Calculated properties

polar orthorhombic (Pca21) HfO2 with Al on 6.25% of the cation sites and compensating vacancies on 1.56% of the O sites, (001) film, -3% biaxial strain, Hf30Al2O63 SQS cell, homogeneous polarization switching via the tetragonal phase
functional: HSE06 on r2SCAN+rVV10 geometries
theoretical band gap (at the transition state): 5.70 eV

tetragonal (P42/nmc) ZrO2 with uncompensated vacancies on 3.12% of the O sites, stress-free, Zr32O62 cell
functional: HSE06 hybrid DFT
remark: not checked against measurements
theoretical band gap (counting any defect levels): 1.93 eV

lanthanum-doped wurtzite AlN (16.7% of cation sites), σ = 0, single SQS configuration, Al40La8N48
functional: HSE06 hybrid DFT
remark: this method missed its lab check
theoretical band gap (counting any defect levels): 3.63 eV

Hf0.5Zr0.5O2 (Pca2₁) doped with Te at 3.12% of the cation sublattice, fully relaxed, one Zr16Hf15TeO64 SQS, uniform switching through the tetragonal P4_2/nmc structure
functional: HSE06 on r2SCAN+rVV10 geometries
theoretical band gap (at the transition state): 4.81 eV

tetragonal (P42/nmc) Hf0.5Zr0.5O2 with La on 6.25% of the cation sites and compensating vacancies on 1.56% of the O sites, clamped to the polar phase's (111) plane at -1% biaxial strain, in its own lowest orientation, one quasi-random Hf15Zr15La2O63 cell
functional: HSE06 on r2SCAN+rVV10 geometries
remark: not checked against measurements; the tetragonal cell is distorted, and is tetragonal only on average
theoretical band gap (counting any defect levels): 5.65 eV

planar-constrained hexagonal h-GaN with 4.17% of the cations replaced by Lu, σ = 0, single SQS configuration, Ga46Lu2N48
functional: HSE06 on r2SCAN+rVV10 geometries
remark: this method missed its lab check
theoretical band gap (counting any defect levels): 2.67 eV

Ruddlesden-Popper phase Sr4Ti3O10, (001) film at -1% biaxial strain, space group Cmce
functional: DD-PBE0 on r2SCAN+rVV10 geometries
remark: not checked against measurements
theoretical band gap: 3.55 eV

yttrium-doped wurtzite AlN (33.3% of cation sites), (0001) film, biaxial strain ε = 0%, one quasi-random cation arrangement in an Al32Y16N48 cell
functional: DFT-LDA
remark: the same calculation in HSE06 missed its lab check
theoretical band gap (counting any defect levels): 2.68 eV